α-cristobalite SiO2(101) slab terminated by 4.9 single Si–OH groups per nm² of surface, etch step (*O)SiF3 + HF(g) → *OH + SiF4(g) (HF breaking the last Si-O back bond), 1.63 nm² surface cell
functional: r2SCAN+rVV10
length of the new O-H bond in the product: 0.97 Å